DFT results

| Formula | System | Method | Shortest nonbonded distance from adsorbate Zr to surface C [Å] | Largest change in Zr-Cl bond length on adsorption [Å] |
|---|---|---|---|---|
| ZrCl4 adsorbed on graphite(0001) | coverage 0.77 per nm², intact | r2SCAN+rVV10 | 4.02 | 0.004 |